DFT (PBEsol) run on InBNSb (space group R3m) finished: volume per atom = 17.1 A^3/atom
r2SCAN meta-GGA run on In₂AlN₂As (space group I4̄m2) finished: enthalpy of formation = -0.40 eV per atom